{"compound": "Ca4Ti3O10", "space_group": "No. 26", "method": "HSE06", "calculated smallest direct band-gap energy Eg,dir [eV]": 4.06, "ρ_calc [g cm⁻³]": 3.90, "decomposition energy (negative if stable) [meV per atom]": 17}
{"compound": "Ta2VO3(AsO4)3", "space_group": "No. 9", "method": "r2SCAN+D4", "ρ_calc [g cm⁻³]": 5.37, "decomposition energy (negative if stable) [meV per atom]": 9}